Calculated properties

At the DFT-HSE06 level, Pd at the Ag position in tetragonal AuAg$_{2}$ (I4/mmm) (substitution level 1/18) (remark: doubtful) shows a substitutional energy of -0.5 eV.